First-principles data

With DFT (r2SCAN), we obtain for Si7C [Pm] an average first-shell bond length around the Si site of 2.259 Å.